First-principles data

Within transition-state theory on r2SCAN+rVV10, the reaction O-Co(C5H5)* + iPrOH → O-Co(OiPr)* + CpH (co-reactant's ligand exchange; following O-H* + CoCp2 → O-Co(C5H5)* + CpH; the grafted Co is bonded to one O and one OH of the surface) on low-cristobalite SiO2(101) with 4.9 single silanol groups per square nanometre (periodic surface cell, 1.63 nm²) (remark: this method missed its lab check on barriers; a second program differs on some of this step's energies; the products lie above the transition state; the reference surface isn't in its lowest form; the reference surface relaxed to a lower form) is found to have a log10 of the rate constant of crossing the barrier in s⁻¹ (from the adsorbed state, 100 °C) of -0.5, a log10 of the rate constant of crossing the barrier in s⁻¹ (from the adsorbed state, 200 °C) of 2.1, a log10 of the rate constant of crossing the barrier in s⁻¹ (from the adsorbed state, 300 °C) of 3.8 and a log10 of the rate constant of crossing the barrier in s⁻¹ (from the adsorbed state, 400 °C) of 5.1.
The reaction N-H* + Ge(OMe)4 → N-Ge(OMe)3* + MeOH (first ligand exchange) on NH2/NH-terminated β-Si3N4(0001) (6.0 and 6.0 nm⁻², respectively) (slab area 1.50 nm² per cell) was studied in transition-state theory on r2SCAN+rVV10 (remark: this method missed its lab check on barriers), where its log10 of the rate constant of crossing the barrier in s⁻¹ (from the adsorbed state, 100 °C) equals 6.5, its log10 of the rate constant of crossing the barrier in s⁻¹ (from the adsorbed state, 200 °C) equals 7.9, its log10 of the rate constant of crossing the barrier in s⁻¹ (from the adsorbed state, 300 °C) equals 8.8 and its log10 of the rate constant of crossing the barrier in s⁻¹ (from the adsorbed state, 400 °C) equals 9.5.